We ran LDA on ordered Mg<sub>0.6</sub>Cd<sub>0.4</sub>O in Immm, orthorhombic (ε<sub>biax</sub> = +2% in the (001) plane) and found that its harmonic mean of the directional hole effective masses is 1.584 m_0, its strain energy is 7.360 meV atom⁻¹ and its average of the two in-plane principal stresses (tension taken as positive) is 5.480 GPa. When a sheet of MoTe2 is calculated with LDA, the average two-dimensional elastic modulus E<sub>2D</sub> is 92.64 N/m.